orthorhombic HfTiPb2O6 (Pmm2), O_i⁰, 30-atom cell by LDA => largest shift of a host atom 0.716 Å
rock-salt ZrN (Fm-3m), neutral C interstitial, 32-atom cell by PBE => largest shift of a host atom 1.379 Å
orthorhombic NiCoIrSi6 (Imm2), Co_i⁰, 36-atom cell by PBEsol => largest shift of a host atom 0.123 Å
monoclinic GaInCu2O4 (P2/m), Cu_i⁰, 32-atom cell by PBEsol => largest shift of a host atom 0.475 Å
rhombohedral Sb2SeTe2 (R3m), Te_i⁰, 35-atom cell by PBE+D3(BJ) => largest shift of a host atom 1.611 Å
trigonal AlGa5N6 (P31m), Al_i⁰, 36-atom cell by PBE => largest shift of a host atom 1.184 Å
monoclinic NbTa3N4O4 (Cm), V_O⁰ (site 4 of 4), 36-atom cell by r2SCAN => largest shift of a host atom 0.171 Å
hexagonal VSeTe (P-6m2), H_i⁰, 24-atom cell by PBE+D3(BJ) => largest shift of a host atom 0.142 Å
orthorhombic ZrHf3O8 (Pmm2), V_O⁰ (site 3 of 6), 24-atom cell by PBEsol => largest shift of a host atom 0.106 Å
Sn2Si4C5Ge (P3m1), neutral H interstitial, 36-atom cell by r2SCAN => largest shift of a host atom 0.193 Å
Ti4C3N (Pm-3m), neutral O interstitial, 32-atom cell by PBEsol => largest shift of a host atom 0.214 Å
trigonal Se (elemental selenium) (P3_121), Li_i⁰, under -1% of biaxial strain in the (0001) plane, 27-atom cell by PBEsol => largest shift of a host atom 0.244 Å
monoclinic AlB2N3 (Cm), V_N⁰ (next to 2 B), 30-atom cell by PBE => largest shift of a host atom 0.448 Å
MgSc7 (P-6m2), neutral H interstitial, 24-atom cell by r2SCAN => largest shift of a host atom 0.022 Å
hcp Cu (P63/mmc), neutral H interstitial, 36-atom cell by PBE => largest shift of a host atom 0.040 Å
rhombohedral ReIrLi2O6 (R3), O_i⁰, 40-atom cell by PBEsol => largest shift of a host atom 0.678 Å
tetragonal HfO2 (hafnium dioxide) (P4_2/nmc), V_O⁰, under +3% of biaxial strain in the (001) plane, 24-atom cell by PBEsol => largest shift of a host atom 0.079 Å
monoclinic GaAlIn2N4 (Pm), In_i⁰, 32-atom cell by LDA => largest shift of a host atom 1.895 Å
SnPt2S3Se3 (P3m1), neutral Sn interstitial, 36-atom cell by r²SCAN+D3(BJ) => largest shift of a host atom 0.412 Å
PbSO3 (P21/m), neutral Li interstitial, 40-atom cell by r2SCAN => largest shift of a host atom 0.530 Å
hexagonal BeSe (beryllium selenide) (P6_3mc), Be_i⁰, under -3% of biaxial strain in the (0001) plane, 36-atom cell by PBEsol => largest shift of a host atom 0.515 Å
orthorhombic MoTi (Cmmm), V_Mo⁰, 32-atom cell by LDA => largest shift of a host atom 0.123 Å
rhombohedral Al2YLaO6 (R32), V_O⁰ (5-fold site), 40-atom cell by PBE => largest shift of a host atom 0.258 Å
orthorhombic WNbSe4 (Pmmn), Li_i⁰, 24-atom cell by PBE+D3(BJ) => largest shift of a host atom 0.095 Å
rhombohedral ZrHfC2 (R-3m), Hf_i⁰, 28-atom cell by PBE => largest shift of a host atom 0.455 Å
monoclinic AlGa2P2As (Cm), Al_i⁰, 36-atom cell by PBEsol => largest shift of a host atom 0.158 Å
rhombohedral Mg2NCl (magnesium nitride chloride) (R-3m), Mg_i⁰, 28-atom cell by PBEsol => largest shift of a host atom 1.646 Å
sulvanite-type Cu3TaS4 (P-43m), neutral H interstitial, 32-atom cell by r2SCAN => largest shift of a host atom 0.491 Å
orthorhombic Al4GaSb5 (Imm2), Sb_i⁰, 30-atom cell by r2SCAN => largest shift of a host atom 1.845 Å
YCuAs2 (P4/nmm), neutral As interstitial, 32-atom cell by r2SCAN => largest shift of a host atom 1.174 Å
triclinic Sn2Si4CGe5 (P1), Sn_i⁰, 24-atom cell by r2SCAN => largest shift of a host atom 1.490 Å
NbZrO4 (P-4m2), neutral Zr interstitial, 24-atom cell by PBEsol => largest shift of a host atom 2.446 Å